Simulation summary

Within r²SCAN+rVV10, the etch step (*N)2(*NH)SiH + HF(g) + H2O(g) → (*N)2SiHF···*NH2 + H2O(g) (HF adding across the Si-N back bond (to *NH), with H2O as the proton's relay) on β-Si3N4(0001) with 6.0 Si-H and 6.0 NH per nm² (1.50 nm² cell) is found to have a length of the new silicon–fluorine bond in the reaction product of 1.68 Å and a length of the new nitrogen–hydrogen bond in the reaction product of 1.02 Å.